PBEsol on HSE06 geometries gives interstitial H in rutile TiO2 (P42/mnm) (charge 0, spin 1/2, about C1 symmetry, nucleus: Ti with 6 O at 1.88 to 2.02 Å, 2.83 Å from the atom with the most spin) (remark: not checked against measurements) a quadrupole coupling eQVzz/h of ⁴⁷Ti of 23.1 MHz.